First-principles data

At the r2SCAN meta-GGA level, monoclinic Ta4Nb4Ru [C2/m] shows a ΔEf of -0.16 eV/atom.
According to r²SCAN+rVV10, a rhombohedral Si2BAs(11-23) slab [R3m] (remark: may be polar) has a surface formation energy of 1.36 J m⁻².
According to r2SCAN meta-GGA, monoclinic ordered Ta0.5Nb0.5O2 [C2/m] has a volume of 13.6 A^3/atom.
According to r2SCAN meta-GGA, orthorhombic YRuIn2 [Cmcm] has a volume of 21.8 A^3/atom.
At the r2SCAN meta-GGA level, monoclinic Tl3BiTe [P2_1/m] shows a ΔEf of -0.20 eV/atom.
At the DD-RSH-CAM level, Ag2CdSnSeS3 [Cm] shows a computed Eg (DD-RSH-CAM) of 1.49 eV.
According to r²SCAN+rVV10, a CsCl-type OsAl(210) slab has a vacuum work function of 4.62 eV.
According to r2SCAN meta-GGA, a 211 MAX phase Nb2AlC(0001) slab (slab: large) has a r²SCAN ΔE_ads(O) of -2.735 eV.
At the r²SCAN+rVV10 level, rhombohedral VSeS [R3m] (remark: the magnetic order is undecided) shows a highest magnetic moment on any atom of 0.95 Bohr magnetons, a net magnetization of 0.20 T and a ferromagnetic stabilization energy relative to the lowest competing magnetic order of 0.0 meV per magnetic atom.
At the HSE06 hybrid DFT level, PbLaCuS3 [Pnma] shows a computed minimum direct band gap of 2.31 eV.
At the r2SCAN meta-GGA level, the (120) surface of NbCuGa [Amm2] shows a surface formation energy of 2.08 J m⁻².
According to DFT (PBEsol), hexagonal In2Bi [P6_3/mmc] has a G-modulus of 9 GPa and a Young's modulus of 25 GPa.
According to r2SCAN meta-GGA, Sr2Pd6Ge [C2/m] has a ΔEf of -0.61 eV/atom.
At the r²SCAN+rVV10 level, tetragonal KPN2 [I-42d] shows a mean sound velocity (Debye average) of 4.62 km/s, a max. P-wave velocity VP over all directions of 9.58 km/s, a slowest speed of sound in any crystal direction of 3.36 km/s, an acoustic impedance Z (polycrystal) of 27.7 MRayl and a Cahill–Watson–Pohl κL,min at T = 300 K of 1.32 W/(m·K).
At the LDA against the same mixture relaxed again level, orthorhombic Ti3B3N [Cmcm] (compare: mixture) shows a LDA energy relative to the mixture of competing phases of 28 meV per atom.
At the r²SCAN+rVV10 level, tetragonal LiMgGaF6 [P4_2nm] shows a ΔEf of -3.34 eV/atom.